CsN$_{6}$Y$_{2}$Zr$_{3}$ (No. 164), face: (0 1 4); a learned potential, on slabs that it relaxed and DFT didn't; relative area of the predominant {hkl} family on the equilibrium crystal shape (ECS), from MLIP-optimized slabs without DFT reoptimization: 63 %; equilibrium morphology elongation (slabs optimised with an ML potential, not with DFT): 1; equilibrium morphology sphericity (slabs optimised by ML potential, not by DFT): 0.63; {014} contribution to the surface area of the equilibrium crystal shape (ECS), from slabs optimized with an ML potential rather than DFT: 37 %
La$_{2}$SeTe$_{4}$Ti (No. 62); HSE06; theoretical band-gap energy: 0.99 eV
B$_{2}$O$_{3}$ (No. 1); r2SCAN; shear modulus G: 10 GPa; tensile modulus: 26 GPa [measured: B2O3 (amorphous): Young's modulus = 17 GPa; B2O3 (amorphous, glass): shear modulus = 6.7 GPa (ultrasonic)]
LiGdHg7Cd7Te8Se8 (P1); r2SCAN+rVV10; shear modulus G: 12 GPa; tensile modulus: 34 GPa
GaLiSe$_{2}$ (No. 10); G0W0 from r2SCAN (with r2SCAN's spin-orbit coupling added); theoretical spin-orbit-corrected G0W0 minimum direct gap: 2.81 eV; theoretical direct QP gap minus fundamental QP gap (G_0W_0, SOC included): 0.00 eV
Hf$_{3}$O$_{10}$Se$_{2}$Zr$_{3}$ (No. 7); r2SCAN; net spin moment: 0.00 μ_B/atom
SnTe (10$\bar{1}$4) (No. 194); r2SCAN+rVV10; ionization potential: 4.38 eV
AlO (No. 194); HSE06; theoretical band-gap energy: 1.64 eV
rock-salt AlN; r2SCAN+rVV10; enthalpy of formation: -1.54 eV atom⁻¹ [measured: AlN (wurtzite, P63mc): formation enthalpy = -318.4 kJ/mol (300 K)]
MoO$_{4}$Sc (No. 60); r2SCAN+U; net spin moment: 0.00 μ_B/atom
Al$_{6}$Ba$_{4}$O$_{13}$ (No. 217); PBEsol; shear modulus G: 26 GPa; tensile modulus: 72 GPa
LaCuSb2 (P4/nmm); r2SCAN; volumetric mass density: 7.37 g/cc; E$_{compound}$ − E$_{competing}$ phases: -12 meV per atom; energy of cohesion: 4.06 eV atom⁻¹; density of states at the Fermi level: 0.37 per eV per atom
AlInP$_{2}$ (No. 122), tin at the aluminum position (SnAl); a hydrogen-like model (on r2SCAN+rVV10's band mass) (remark: a hydrogen-like estimate); HSE06 depth of the Sn donor level below the CBM: 0.04 eV; HSE06 trap depth of the deepest defect level, relative to the nearest band edge: 0.04 eV
N$_{12}$Nb$_{7}$Ti (No. 6); r2SCAN; volumetric mass density: 7.26 g/cc; E$_{compound}$ − E$_{competing}$ phases: 60 meV per atom; energy of cohesion: 6.51 eV atom⁻¹; density of states at the Fermi level: 0.23 per eV per atom
Co$_{2}$Fe$_{7}$ (01$\bar{1}$3) (No. 164); r2SCAN; specific surface energy: 2.61 J m-2
Na$_{2}$Ni$_{7}$O$_{14}$ (No. 148); r2SCAN+U; maximum local magnetic moment: 1.60 μB; magnetization: 0.00 T; magnetic energy difference ΔE = E$_{other}$ − E$_{FM}$ (lowest-energy other order): -5 meV per magnetic atom
Re24CuB32 (P-3m1), no spin; r2SCAN; average volume per atom: 10.0 Å³/atom
N$_{4}$Si$_{2}$Zr (No. 166); r2SCAN; volumetric mass density: 4.28 g/cc; energy of cohesion: 6.07 eV atom⁻¹
BiIn$_{2}$LaS$_{6}$ (No. 31); the study of doping limits (r2SCAN+rVV10, against HSE06's band edges); n-type Fermi-level pinning position below the conduction band edge: 0.25 eV
Ca$_{3}$OZn (100) (No. 221); r2SCAN; specific surface energy: 0.63 J m-2
As$_{3}$BiCs$_{20}$F$_{8}$S$_{16}$ (No. 38); HSEsol; bandgap calculated with spin–orbit coupling (SOC): 2.41 eV; volumetric mass density: 3.63 g/cc; E$_{compound}$ − E$_{competing}$ phases: 68 meV per atom
InBO2 (P41); r2SCAN; incompressibility: 23 GPa
B$_{4}$Rh$_{2}$V$_{3}$ (No. 71); r2SCAN; incompressibility: 263 GPa
Cl$_{3}$Ga$_{8}$H$_{3}$P$_{8}$ (No. 12); r2SCAN+rVV10; average volume per atom: 19.9 Å³/atom